Simulation summary

| formula | symmetry | case | method | result |
|---|---|---|---|---|
| ZrTaRe2 | #225 | - | r2SCAN | volume 16.9 Å³ per atom |
| Mn2TlPb2As2 | I4mm | - | r2SCAN | volume 24.4 Å³ per atom |
| Mn2Co | #62 | - | r2SCAN | volume 12.5 Å³ per atom |
| (POCl3)(Cl2) | #7 | - | r²SCAN+D4 | volume 27.1 Å³ per atom |
| B2CN2 | #160 | - | r2SCAN | density 3.49 g/cm³; energy above competing phases 157 meV/atom; cohesive energy 6.86 eV/atom |
| cesium nonachlorodibismuthate | #164 | gap: HSE06 | the Bethe-Salpeter equation (on r²SCAN's bands, from HSE06's gap) | photon energy of the first bright exciton (counted from HSE06's gap) 3.29 eV |
| BaLaCo2O5 | #123 | - | r2SCAN | density 6.59 g/cm³; cohesive energy 5.60 eV/atom |
| barium cuprate | #62 | - | r2SCAN | volume 16.1 Å³ per atom |
| Mn2O3F | #38 | - | r²SCAN+U | formation energy -2.08 eV per atom |
| SrRu2Ge2 | #129 | - | r2SCAN | net magnetic moment 0.00 μB per atom |
| lead hexafluorozirconate | #67 | - | r2SCAN | electronic permittivity by r2SCAN 2.89 |
| BaLa2CuO5 | P4/mbm | - | PBE | density 6.64 g/cm³; energy above competing phases 33 meV/atom; cohesive energy 5.88 eV/atom |
| CsVP2O7 | #14 | - | r²SCAN+U | bulk modulus 63 GPa |
| lithium manganese(III) oxide | #59 | - | r²SCANh | net magnetic moment 0.00 μB per atom |
| As2Se2S | #14 | - | HSE06+D3 | theoretical least direct gap 2.10 eV; density 4.83 g/cm³; energy above competing phases 8 meV/atom |
| BaCrSe3 | P63/mmc | - | r2SCAN | formation energy -1.31 eV per atom |